DFT results

In2O3 in the amorphous state, In atom (bonded to 6 O; 2.83 Å from the defect) at interstitial H (charge +1; as a hydroxyl; nearest metals In at 2.7 Å, In at 2.7 Å, In at 2.8 Å, In at 3.1 Å and In at 3.3 Å) by r²SCAN (remark: not checked against measurements; a learned potential made the glass; includes a lasting rearrangement of the glass; without the cell's charged background, about 0.2 eV higher per unit of positive charge; with the core hole its sign may differ) → initial-state In 1s binding-energy shift (relative to its element's mean in the defect-free film) 0.15 eV, initial-state In 1s binding-energy shift (relative to the same atom without the defect) -0.01 eV